Simulation summary

At the rev-vdW-DF2 level, the reaction Mo((CH3)3CNH)((CH3)3CN)N* → Mo((CH3)3CN)N* + (CH3)3CNH* on Mo/N-terminated β-Mo2N(001) shows a Mo-N bond length in the transition state (breaking bond) of 3.05 Å, a TS imaginary mode frequency with a frozen slab (absolute value) of 95 cm⁻¹, a net QTAIM charge on the adsorbate in the transition state of -1.27 e and a zero-point energy contribution to the forward activation barrier of -0.03 eV.